Computed values

r2SCAN predicts that monoclinic SrCuInP2 (C2/m) has an occupation n_3d per Cu atom of 9.8, an occupied Cu 3d band center relative to the valence band maximum of -3.04 eV, an occupation n_5s per In atom of 1.1, an occupied In 5s band center relative to the valence band maximum of -6.84 eV, an occupation n_5p per In atom of 1.7 and an occupation n_3p per P atom of 4.3. r2SCAN predicts that tetragonal Cu3AsO4 (I-42m) has an occupation n_3d per Cu atom of 9.8, a band center ε_3d − EF of occupied Cu states of -0.96 eV, an occupation n_4s per As atom of 0.6, a band center ε_4s − EF of occupied As states of -11.53 eV, an occupation n_4p per As atom of 1.3 and a band center ε_4p − EF of occupied As states of -7.96 eV. r2SCAN+rVV10 predicts that orthorhombic Cs2BaCdBi2 (Pmc21) has an occupation n_5p per Cs atom of 6.0, an occupied Cs 5p band center relative to the valence band maximum of -10.04 eV, an occupation n_5p per Ba atom of 6.0, an occupied Ba 5p band center relative to the valence band maximum of -13.55 eV, an occupation n_4d per Cd atom of 10 and an occupied Cd 4d band center relative to the valence band maximum of -8.59 eV. r2SCAN+rVV10 gives CsLi2Cl3 (Pbcn) an occupation n_5p per Cs atom of 6.0, an occupied Cs 5p band center relative to the valence band maximum of -5.96 eV, an occupation n_3p per Cl atom of 5.8 and an occupied Cl 3p band center relative to the valence band maximum of -0.86 eV. r2SCAN+rVV10 predicts that rhombohedral PaOCl (R-3m) has an occupation n_3p per Cl atom of 5.3 and an occupied Cl 3p band center relative to the valence band maximum of -5.57 eV. r2SCAN+U gives orthorhombic BaLa2NiO5 (Immm) an occupation n_5p per Ba atom of 5.9, an occupied Ba 5p band center relative to the valence band maximum of -11.84 eV, an occupation n_5d per La atom of 1.3, an occupied La 5d band center relative to the valence band maximum of -2.53 eV, an occupation n_4f per La atom of 0.2 and an occupied La 4f band center relative to the valence band maximum of -1.61 eV. r2SCAN+U gives KCu2H3P2O8F2 (C2/m) an occupation n_3p per K atom of 6.0, an occupied K 3p band center relative to the valence band maximum of -11.16 eV, an occupation n_3d per Cu atom of 9.2, an occupied Cu 3d band center relative to the valence band maximum of -3.18 eV, an occupation n_1s per H atom of 0.3 and an occupied H 1s band center relative to the valence band maximum of -7.21 eV. r2SCAN+rVV10 gives triclinic C17H17NO5 (P-1) an occupation n_2p per C atom of 2.7, an occupied C 2p band center relative to the valence band maximum of -4.84 eV, an occupation n_1s per H atom of 0.7, an occupied H 1s band center relative to the valence band maximum of -5.21 eV, an occupation n_2p per O atom of 4.5 and an occupied O 2p band center relative to the valence band maximum of -3.61 eV. r2SCAN gives orthorhombic Pb3(B3O7)(NO3) (Pnma) an occupation n_6s per Pb atom of 1.8, an occupied Pb 6s band center relative to the valence band maximum of -5.24 eV, an occupation n_6p per Pb atom of 1.0, an occupied Pb 6p band center relative to the valence band maximum of -2.54 eV, an occupation n_2p per B atom of 1.1 and an occupied B 2p band center relative to the valence band maximum of -5.15 eV. r2SCAN gives tetragonal La2Pt4ZnGa3 (P-4m2) an occupation n_3d per Zn atom of 10, a band center ε_3d − EF of occupied Zn states of -7.42 eV, an occupation n_4s per Ga atom of 1.2, a band center ε_4s − EF of occupied Ga states of -6.93 eV, an occupation n_4p per Ga atom of 2.2 and a band center ε_4p − EF of occupied Ga states of -3.35 eV. r2SCAN gives orthorhombic EuCuSn2 (Cmcm) an occupation n_5s per Sn atom of 1.4, a band center ε_5s − EF of occupied Sn states of -7.64 eV, an occupation n_5p per Sn atom of 2.9 and a band center ε_5p − EF of occupied Sn states of -2.87 eV. r2SCAN predicts that tetragonal CaPd4Al8 (I4/mmm) has an occupation n_4d per Pd atom of 9.3, a band center ε_4d − EF of occupied Pd states of -4.18 eV, an occupation n_3p per Al atom of 2.3 and a band center ε_3p − EF of occupied Al states of -3.75 eV. r2SCAN+rVV10 gives cubic La6CBi2N (Fm-3m) an occupation n_6s per Bi atom of 1.6, a band center ε_6s − EF of occupied Bi states of -11.21 eV, an occupation n_6p per Bi atom of 3.6, a band center ε_6p − EF of occupied Bi states of -2.87 eV, an occupation n_2p per N atom of 3.9 and a band center ε_2p − EF of occupied N states of -3.29 eV. r2SCAN predicts that tetragonal Sc2ZnAl2 (P4/mbm) has an occupation n_3d per Sc atom of 1.9, a band center ε_3d − EF of occupied Sc states of -1.24 eV, an occupation n_3d per Zn atom of 9.9, a band center ε_3d − EF of occupied Zn states of -7.38 eV, an occupation n_3p per Al atom of 2.7 and a band center ε_3p − EF of occupied Al states of -2.51 eV. r2SCAN predicts that orthorhombic Gd2Mg3Ni2 (Cmmm) has an occupation n_5d per Gd atom of 2.5, a band center ε_5d − EF of occupied Gd states of -2.05 eV, an occupation n_4f per Gd atom of 7.1, a band center ε_4f − EF of occupied Gd states of -5.06 eV, an occupation n_3d per Ni atom of 8.9 and a band center ε_3d − EF of occupied Ni states of -1.90 eV. r2SCAN gives monoclinic Sr4BiO(PO4)3 (P21/m) an occupation n_6s per Bi atom of 1.9, an occupied Bi 6s band center relative to the valence band maximum of -7.86 eV, an occupation n_6p per Bi atom of 1.3, an occupied Bi 6p band center relative to the valence band maximum of -3.33 eV, an occupation n_3p per P atom of 1.0 and an occupied P 3p band center relative to the valence band maximum of -5.24 eV.